Task: estimate the r2SCAN result for Pd5Se2 (C2/c).
Answer: V/N 16.4 Å³/atom

Task: estimate the PBEsol result for Zr9CoPd9Pb8Bi (Imm2).
Answer: E_f -0.50 eV/atom

Task: estimate the r2SCAN result for Cu15O12(AsO4)2 (P1).
Answer: V/N 11.3 Å³/atom

Task: estimate the r2SCAN result for ZnGa2SiAs4 (I-42m).
Answer: mass density 5.00 g/cm³, decomposition energy ΔEd (compound minus competing phases) 1 meV/atom and cohesive energy (E_coh) 3.28 eV/atom

Q: What does r²SCAN+rVV10 give for TiSn3O5 (P-1)?
A: The V/N is 16.4 Å³/atom.

Task: estimate the r2SCAN result for LuFe10Ge2 (Immm).
Answer: mass density 8.48 g/cm³, decomposition energy ΔEd (compound minus competing phases) 56 meV/atom, cohesive energy (E_coh) 4.64 eV/atom and electronic density of states at the Fermi level N(EF) 0.53 per eV per atom

Task: estimate the PET-MAD, harmonic, on a structure that the potential relaxed and DFT didn't result for BaNiTe3 (P21/m).
Answer: lowest Γ-point optical phonon frequency from a machine-learned potential (negative if imaginary) 4 cm^-1, ω_max(Γ) (MLIP, no LO-TO splitting) 230 cm^-1, lowest phonon frequency at cell-doubling wavevectors from a machine-learning potential (negative if imaginary) 3 cm^-1, MLIP minimum phonon frequency ω_min (negative if imaginary, otherwise 0) 0 cm^-1, phonon ω_max (MLIP) 230 cm^-1 and average phonon frequency from a machine-learning interatomic potential 109 cm^-1

Q: What does r²SCAN+U give for La7Ti4OsO21 (P3c1)?
A: The V/N is 12.4 Å³/atom.

Task: estimate the r2SCAN result for ZnAlGeN3 (R-3m).
Answer: mass density 5.55 g/cm³, decomposition energy ΔEd (compound minus competing phases) 259 meV/atom and cohesive energy (E_coh) 4.39 eV/atom

Task: estimate the r²SCAN+DMFT at 600 K with a fixed double counting, paramagnetic result for τ-MnAl (P4/mmm) (double counting: fixed, bands: r2scan, kelvin: 600).
Answer: DMFT-calculated electronic gap of the paramagnet 0.0 eV, largest persistent on-site moment along one axis in the paramagnetic DMFT solution 2.36 μB and largest equal-time local moment along one axis in DMFT 2.82 μB

Task: estimate the r²SCAN+U result for CdMn3Ti2O8 (P222_1).
Answer: K0 152 GPa

Q: What does r²SCAN+U+rVV10 give for Cr2Ru2O11 (Pmmn)?
A: The K0 is 34 GPa.

Q: What does r2SCAN give for Mn3Fe4Co (I4/mmm)?
A: The E_f is 0.07 eV/atom.

Q: What does r2SCAN give for Na2CoAlO4 (Imma)?
A: The K0 is 170 GPa.

Task: estimate the r2SCAN result for ordered ScGa0.5Al0.5 (Fm-3m).
Answer: mass density 4.10 g/cm³, decomposition energy ΔEd (compound minus competing phases) 68 meV/atom, cohesive energy (E_coh) 4.15 eV/atom and electronic density of states at the Fermi level N(EF) 0.38 per eV per atom

Task: estimate the r2SCAN result for BeCoS2 (R3m).
Answer: K0 81 GPa